DFT results

formula  symmetry  method  real permittivity ε′ at 633 nm  absorptive part ε<sub>2</sub> of the complex permittivity for 633 nm light
CaRh<sub>3</sub>ZnSi  P-6m2  r²SCAN  -8.1  13
Hf<sub>3</sub>TaRh<sub>2</sub>  P4/mmm  r²SCAN  -8.5  15
SrGa  Cmcm  r²SCAN  -0.40  15
La<sub>3</sub>NiZn  C2/m  r²SCAN  -6.2  25
HfRhIrAl  F-43m  r²SCAN  6.1  19
La<sub>6</sub>Ge<sub>3</sub>N<sub>2</sub>  I4/mmm  r²SCAN  9.0  13
Sc5GaAl2  I4/mcm  r²SCAN  -3.2  12
As8Te3  R-3m  r2SCAN+rVV10  4.5  44
La<sub>4</sub>Rh<sub>2</sub>Ag<sub>5</sub>  P2/m  r²SCAN  -3.9  16
CaRh6SiAs3  P-6m2  r²SCAN  3.3  21
Ni<sub>2</sub>CuIn  I4/mmm  r²SCAN  -5.4  13
Mg2IrIn  P63/mmc  r²SCAN  -1.7  15
Ca<sub>3</sub>TiNb<sub>3</sub>N<sub>8</sub>  R-3m  r²SCAN  11  3.4
Pd<sub>9</sub>Au<sub>2</sub>Sn  P4/mmm  r²SCAN  -11  17
Ba<sub>3</sub>PdIn<sub>3</sub>Sn<sub>2</sub>  P-62m  r²SCAN  -3.7  17
MoCrCo  Imma  r²SCAN  -2.8  39